formula & symmetry & system & theory & result \\
\hline
TiPdGe & No. 189 & uniaxial strain ∥ [0001]: +0.8% & AM05 & N(E) within ~0.2 eV of E$_F$ 0.570 states/eV per atom \\
GdNiBi$_2$ & No. 129 & - & EV93 & N(E) within ~0.2 eV of E$_F$ 0.664 states/eV per atom; spin polarization near the Fermi level -11.32 %; maximum atom-resolved spin moment 6.760 μ_B \\